{"compound": "low-density amorphous InGaZnO₄ (5.53 g/cm³)", "system": "O atom (bonded to 1 Ga and 2 Zn; 3.72 Å from the defect) at an O vacancy holding one H (charge -1; as H on metal; the missing O was bonded to 3 In and 1 Ga; nearest metals Zn at 1.4 Å, In at 1.8 Å, In at 2.3 Å, Ga at 3.0 Å and Ga at 3.5 Å)", "method": "HSE06 on r2SCAN geometries", "remark": "such values missed their lab check; a learned potential made the glass; metals trap two of the electrons, and in HSE06 such forms are almost never as stable as charge +1; includes a lasting rearrangement of the glass", "nuclear quadrupole coupling constant C_Q of ¹⁷O [MHz]": 5.48}
{"compound": "CH3F adsorbed on Si(100)-(2×1), with one OH and one H on each dimer, and every OH on the same side of the row", "system": "coverage 0.85 per nm², intact", "method": "r2SCAN+rVV10", "smallest H-acceptor separation among surface-donated O-H···F hydrogen bonds [angstrom]": 1.79, "largest Δd(C-F) on adsorption [angstrom]": 0.019, "largest Δd(C-H) on adsorption [angstrom]": -0.004}
{"compound": "alpha-quartz SiO2", "space_group": "P3221", "system": "As on Si's site next to a vacancy of O, net spin 0 μB at charge +1 and 1 μB at charge 0, in a metastable form at charge 0", "method": "DD-r2SCAN", "ΔQ (+1/0) [amu^½ Å]": 10.16, "ΔR_max between charge states +1 and 0 [angstrom]": 0.88}
{"compound": "adsorbate-free Ru (0001) facet", "system": "surface Ru atom (bonded to 9 Ru, and to O and C of the adsorbate; level with the adsorbate-free surface's top heavy atom; one of 2 alike) beside intact adsorbed RuCpEt(CO)2, adsorbate coverage of 0.99 per nm²", "method": "RPBE ΔSCF on r2SCAN+rVV10 geometries", "remark": "its lab check passed, but had no case like this; at best metastable, as a reacted form is lower", "Ru 3d5/2 binding energy (referenced to the Fermi level, calibrated to one measured line) [eV]": 279.89, "ruthenium 3d5/2 core-electron binding energy shift (ΔCEBE) from the same level in the substrate [eV]": -0.11}